Calculated properties

When the (112) surface of BaTe2 (I4/mcm) is calculated with r²SCAN, the ionization energy is 4.01 eV.